DFT results

1. SnInPSe (space group P3m1): PET-OMAD-S+D3(BJ) (machine-learned potential) shear modulus (Hill average) 25.56 GPa, Young's modulus (Hill average) 64.42 GPa, elastic constant C11 91.92 GPa, elastic constant C12 26.79 GPa, elastic constant C13 27.45 GPa, elastic constant C33 61.90 GPa
2. HfNbC (space group R3m): PET-OMAD-S (machine-learned potential) shear modulus (Hill average) 25.99 GPa, Young's modulus (Hill average) 73.90 GPa, elastic constant C11 258.3 GPa, elastic constant C12 100.3 GPa, elastic constant C13 110.5 GPa, elastic constant C33 255.0 GPa
3. Cs₄TlI₅ (space group I4): PET-OMat-S (machine-learned potential) shear modulus (Hill average) 3.80 GPa, Young's modulus (Hill average) 9.86 GPa, elastic constant C11 17.85 GPa, elastic constant C12 5.08 GPa, elastic constant C13 2.67 GPa, elastic constant C33 16.70 GPa
4. TaCu₂ (space group P6₃/mmc): PET-OMat-S (machine-learned potential) shear modulus (Hill average) 26.22 GPa, Young's modulus (Hill average) 74.85 GPa, elastic constant C11 219.4 GPa, elastic constant C12 207.1 GPa, elastic constant C13 91.16 GPa, elastic constant C33 328.1 GPa
5. K₃F₂Br (space group Immm): SevenNet-0 (machine-learned potential) shear modulus (Hill average) 10.21 GPa, Young's modulus (Hill average) 26.28 GPa, Poisson's ratio (Hill average) 0.287, longitudinal speed of sound in a polycrystal 3.732 km/s, transverse speed of sound in a polycrystal 2.041 km/s, elastic Debye temperature 227.1 K
6. MgCdZnTeO₆ (space group R3): SevenNet-l3i5 (machine-learned potential) shear modulus (Hill average) 54.49 GPa, Young's modulus (Hill average) 142.8 GPa, elastic constant C11 235.2 GPa, elastic constant C12 113.2 GPa, elastic constant C13 72.08 GPa, elastic constant C33 170.9 GPa
7. ordered Al₀.₅In₀.₅Se (space group Cm): PET-OMAD-S (machine-learned potential) shear modulus (Hill average) 25.47 GPa, Young's modulus (Hill average) 65.23 GPa, Poisson's ratio (Hill average) 0.281, longitudinal speed of sound in a polycrystal 3.888 km/s, transverse speed of sound in a polycrystal 2.147 km/s, elastic Debye temperature 252.2 K
8. RaAg2Cl6 (space group Immm): PET-MAD-S 1.6 (machine-learned potential) shear modulus (Hill average) 6.47 GPa, Young's modulus (Hill average) 18.23 GPa, Poisson's ratio (Hill average) 0.410, longitudinal speed of sound in a polycrystal 3.111 km/s, transverse speed of sound in a polycrystal 1.216 km/s, elastic Debye temperature 135.8 K
9. Fe₃InAl₂ (space group P4/mmm): DFT (r2SCAN) (remark: doubtful) shear modulus (Hill average) 79.44 GPa, Young's modulus (Hill average) 197.4 GPa, elastic constant C11 246.9 GPa, elastic constant C12 75.40 GPa, elastic constant C13 79.49 GPa, elastic constant C33 193.8 GPa
10. Ca₄As₂ClBr (space group P2/m): SevenNet-l3i5 (machine-learned potential) shear modulus (Hill average) 14.87 GPa, Young's modulus (Hill average) 39.36 GPa, Poisson's ratio (Hill average) 0.324, longitudinal speed of sound in a polycrystal 4.233 km/s, transverse speed of sound in a polycrystal 2.160 km/s, elastic Debye temperature 238.1 K
11. Ag₂Al₂S₃Se (space group C2): MACE-MPA-0+D3(BJ) (machine-learned potential) shear modulus (Hill average) 13.76 GPa, Young's modulus (Hill average) 38.46 GPa, Poisson's ratio (Hill average) 0.397, longitudinal speed of sound in a polycrystal 4.354 km/s, transverse speed of sound in a polycrystal 1.799 km/s, elastic Debye temperature 217.2 K
12. ScAl5N6 (space group P3m1): PET-MAD-S 1.6 (machine-learned potential) shear modulus (Hill average) 89.64 GPa, Young's modulus (Hill average) 231.3 GPa, elastic constant C11 340.1 GPa, elastic constant C12 114.1 GPa, elastic constant C13 104.8 GPa, elastic constant C33 325.8 GPa
13. ordered PbSe₀.₂Te₀.₈ (space group C2/m): PET-OMat-S (machine-learned potential) shear modulus (Hill average) 17.58 GPa, Young's modulus (Hill average) 45.42 GPa, Poisson's ratio (Hill average) 0.292, longitudinal speed of sound in a polycrystal 2.759 km/s, transverse speed of sound in a polycrystal 1.495 km/s, elastic Debye temperature 152.8 K
14. Fe₄Pd₅ (space group I4/mmm): MACE-MPA-0 (machine-learned potential) (remark: doubtful: the cell is unstable against strain in DFT) shear modulus (Hill average) 65.35 GPa, Young's modulus (Hill average) 172.9 GPa, elastic constant C11 270.4 GPa, elastic constant C12 87.18 GPa, elastic constant C13 136.7 GPa, elastic constant C33 201.8 GPa
15. MgLa₂GaN (space group P4/mmm): SevenNet-l3i5 (machine-learned potential) shear modulus (Hill average) 27.60 GPa, Young's modulus (Hill average) 72.99 GPa, elastic constant C11 119.1 GPa, elastic constant C12 45.20 GPa, elastic constant C13 45.16 GPa, elastic constant C33 107.8 GPa
16. Rb₂MgHgF₆ (space group Fm3̄m): DFT-PBEsol shear modulus (Hill average) 24.56 GPa, Young's modulus (Hill average) 65.44 GPa, elastic constant C11 107.5 GPa, elastic constant C12 43.82 GPa, elastic constant C44 20.63 GPa
17. Zr₂CuAs₄ (space group P4̄m2): MACE-MPA-0 (machine-learned potential) shear modulus (Hill average) 58.64 GPa, Young's modulus (Hill average) 151.2 GPa, elastic constant C11 214.3 GPa, elastic constant C12 85.90 GPa, elastic constant C13 91.28 GPa, elastic constant C33 135.9 GPa
18. CsYMgSe₃ (space group Cmcm): PET-OMAD-S (machine-learned potential) shear modulus (Hill average) 14.73 GPa, Young's modulus (Hill average) 36.54 GPa, highest zone-centre vibration of the computed cell 340.3 cm⁻¹, Poisson's ratio (Hill average) 0.240, longitudinal speed of sound in a polycrystal 3.134 km/s, transverse speed of sound in a polycrystal 1.832 km/s
19. TiNb₂Ru₃ (space group P4/mmm): PET-OMat-S (machine-learned potential) shear modulus (Hill average) 68.97 GPa, Young's modulus (Hill average) 187.3 GPa, elastic constant C11 325.7 GPa, elastic constant C12 153.3 GPa, elastic constant C13 182.1 GPa, elastic constant C33 289.0 GPa
20. Ca₂FeCo₃Si₄ (space group C222): PET-OMat-S (machine-learned potential) shear modulus (Hill average) 75.11 GPa, Young's modulus (Hill average) 183.0 GPa, highest zone-centre vibration of the computed cell 398.4 cm⁻¹, energy of mixing from CaFe2Si2 and CaCo2Si2 in the I4/mmm structure -7.251 meV/atom, Poisson's ratio (Hill average) 0.218, longitudinal speed of sound in a polycrystal 6.688 km/s
21. ReFePt (space group P3m1): PET-OMat-S (machine-learned potential) (remark: not the ground state) shear modulus (Hill average) 95.15 GPa, Young's modulus (Hill average) 231.7 GPa, elastic constant C11 250.6 GPa, elastic constant C12 72.89 GPa, elastic constant C13 61.66 GPa, elastic constant C33 344.8 GPa
22. HfRhAu₂ (space group P4/mmm): PET-OMat-S (machine-learned potential) shear modulus (Hill average) 30.96 GPa, Young's modulus (Hill average) 87.71 GPa, elastic constant C11 223.5 GPa, elastic constant C12 139.0 GPa, elastic constant C13 164.9 GPa, elastic constant C33 195.5 GPa
23. Ba₃In₂Zn (space group P4/mmm): DFT-PBEsol shear modulus (Hill average) 13.92 GPa, Young's modulus (Hill average) 35.18 GPa, elastic constant C11 33.40 GPa, elastic constant C12 16.78 GPa, elastic constant C13 22.39 GPa, elastic constant C33 34.96 GPa
24. In₃AlP₂Sb₂ (space group Pmm2): PET-MAD-S 1.6 (machine-learned potential) shear modulus (Hill average) 26.53 GPa, Young's modulus (Hill average) 68.62 GPa, Poisson's ratio (Hill average) 0.293, Vickers hardness (empirical estimate) 4.006 GPa, longitudinal speed of sound in a polycrystal 4.298 km/s, transverse speed of sound in a polycrystal 2.324 km/s
25. BiSeO (space group I4/mmm): DFT (LDA) shear modulus (Hill average) 19.54 GPa, Young's modulus (Hill average) 54.43 GPa, elastic constant C11 143.3 GPa, elastic constant C12 86.37 GPa, elastic constant C13 48.48 GPa, elastic constant C33 120.2 GPa
26. Rb₂HfCl₄Br₂ (space group I4/m): DFT-PBEsol shear modulus (Hill average) 4.83 GPa, Young's modulus (Hill average) 12.45 GPa, elastic constant C11 18.72 GPa, elastic constant C12 4.62 GPa, elastic constant C13 6.68 GPa
27. In5Ga2P3Sb4 (space group R3m): DFT-PBEsol shear modulus (Hill average) 22.81 GPa, Young's modulus (Hill average) 59.48 GPa, elastic constant C11 79.21 GPa, elastic constant C12 35.74 GPa, elastic constant C13 31.22 GPa, elastic constant C33 102.2 GPa
28. AsB₃O₆ (space group C2): DFT-PBEsol shear modulus (Hill average) 35.27 GPa, Young's modulus (Hill average) 86.86 GPa, Poisson's ratio (Hill average) 0.231, longitudinal speed of sound in a polycrystal 5.716 km/s, transverse speed of sound in a polycrystal 3.379 km/s, elastic Debye temperature 502.2 K
29. Sc2SbS (space group P-6m2): PET-MAD-S 1.6 (machine-learned potential) shear modulus (Hill average) 48.46 GPa, Young's modulus (Hill average) 120.7 GPa, elastic constant C11 123.0 GPa, elastic constant C12 35.94 GPa, elastic constant C13 63.56 GPa, elastic constant C33 153.0 GPa
30. ZrTi₂N₃ (space group P6̄m2): PET-OMAD-S (machine-learned potential) shear modulus (Hill average) 140.2 GPa, Young's modulus (Hill average) 352.8 GPa, elastic constant C11 454.5 GPa, elastic constant C12 154.8 GPa, elastic constant C13 115.7 GPa, elastic constant C33 506.2 GPa
31. Cd6S3Se2Te (space group R3m): PET-OMat-S (machine-learned potential) shear modulus (Hill average) 15.42 GPa, Young's modulus (Hill average) 41.59 GPa, elastic constant C11 68.03 GPa, elastic constant C12 36.64 GPa, elastic constant C13 31.30 GPa, elastic constant C33 78.40 GPa
32. MgBiSbF₈ (space group Cm): HSE06+D3(BJ) shear modulus (Hill average) 21.44 GPa, Young's modulus (Hill average) 57.07 GPa, highest zone-centre vibration of the computed cell 549.7 cm⁻¹, Poisson's ratio (Hill average) 0.331